{"formula": "ErH2(BH4)", "sg": "P-1", "xc": "HSE06+D3", "formation energy per atom [eV atom⁻¹]": -0.41}
{"formula": "orthorhombic Fe2Be", "sg": "No. 63", "xc": "DFT (PBEsol)", "formation energy per atom [eV atom⁻¹]": -0.07}
{"formula": "Mg3GaN3", "sg": "Cc", "case": "(13-1) surface", "xc": "r2SCAN meta-GGA", "surface formation energy [J m⁻²]": 1.07}
{"formula": "orthorhombic ScAlP", "sg": "No. 62", "xc": "r2SCAN+rVV10", "calculated band gap [eV]": 0.00}
{"formula": "rhombohedral Cs2KCr3H12", "sg": "No. 166", "xc": "r2SCAN meta-GGA", "density ρ [g/cm^3]": 3.25, "E_hull (compound itself excluded from the hull) [meV per atom]": 15, "cohesive energy E_c [eV atom⁻¹]": 2.43}
{"formula": "cubic ScFe3C", "sg": "No. 221", "xc": "r2SCAN meta-GGA", "volume per atom [A^3/atom]": 12.0}
{"formula": "tetragonal Fe7Al8", "sg": "No. 123", "case": "double counting: fixed, bands: pbesol, kelvin: 600", "xc": "PBEsol+DMFT at 600 K with a fixed double counting, paramagnetic", "PM-state E_gap (DMFT) [eV]": 0.0, "DMFT mass enhancement 1/Z": 1.74, "Sommerfeld coefficient γ per formula unit from DMFT [mJ/(mol K²)]": 83.6, "maximum persistent local moment μ_loc (one Cartesian component, paramagnetic DMFT) [μ_B]": 0.77, "maximum DMFT instantaneous local moment √⟨m_z²⟩ [μ_B]": 1.77}
{"formula": "MoOs8Ir", "sg": "Amm2", "xc": "r2SCAN meta-GGA", "magnetic moment [μB per atom]": 0.00}
{"formula": "rhombohedral Mn2Fe2Co (10-11) surface", "sg": "No. 160", "xc": "r2SCAN meta-GGA", "surface formation energy [J m⁻²]": 2.13}
{"formula": "orthorhombic ZrO(NO2)2", "sg": "No. 44", "xc": "r2SCAN+rVV10", "calculated direct gap E_g^dir [eV]": 2.49}
{"formula": "orthorhombic Sc6Si", "sg": "No. 63", "xc": "r2SCAN meta-GGA", "volume per atom [A^3/atom]": 23.5}
{"formula": "La2CuTi4O12", "sg": "Cmmm", "xc": "HSE06 hybrid DFT", "volume per atom [A^3/atom]": 11.6}
{"formula": "BaAu3GaS4", "sg": "Pbca", "xc": "r2SCAN meta-GGA", "formation energy per atom [eV atom⁻¹]": -0.88}
{"formula": "orthorhombic YFe", "sg": "No. 63", "xc": "r2SCAN meta-GGA", "formation energy per atom [eV atom⁻¹]": 0.12}
{"formula": "GaTi4SbO12", "sg": "P21212", "xc": "r2SCANh", "calculated band gap [eV]": 3.82}
{"formula": "monoclinic Mo2O5", "sg": "No. 7", "xc": "r2SCAN+U", "max. atomic moment [μ_B]": 1.43, "magnetization [T]": 0.00, "magnetic energy difference ΔE = E_other − E_FM (lowest-energy other order) [meV per magnetic atom]": -81}